DFT results

Calculations on NaBa4TlBi4 (I222) with r2SCAN+rVV10 yield a formation enthalpy of -0.91 eV atom⁻¹.

With r²SCAN, we obtain for Mg2Al2O5 (#33) a formation enthalpy of -3.10 eV atom⁻¹.

Calculations on LiHCO3·H2O (#1) with r2SCAN+rVV10 yield a formation enthalpy of -1.45 eV atom⁻¹.

Calculations on FeO2 (#13) with r2SCAN+U yield a formation enthalpy of -1.21 eV atom⁻¹.

Calculations on SrCa3MnO5 (#8) with r2SCAN+U yield a formation enthalpy of -2.94 eV atom⁻¹.

With r²SCAN, we obtain for SrCu3O4 (#223) a formation enthalpy of -1.28 eV atom⁻¹.

Calculations on CsV2O5 (#129) with r2SCAN+U yield a formation enthalpy of -2.46 eV atom⁻¹.

Calculations on K3Au3Bi2 (#166) with r2SCAN+rVV10 yield a formation enthalpy of -0.41 eV atom⁻¹.